Computed values

formula  space group  functional  average volume per atom [Å³/atom]
WIrCoNi  Pmmm  DFT (PBEsol)  12